We ran r2SCAN+rVV10 with HSE06 band edges on orthorhombic AlInN₂(100) [wurtzite (11-20)]/orthorhombic MgB₇(001) and found that its valence band lineup (AlInN₂ measured from MgB₇) is -0.943 eV and its conduction band lineup (AlInN₂ measured from MgB₇) is -0.581 eV.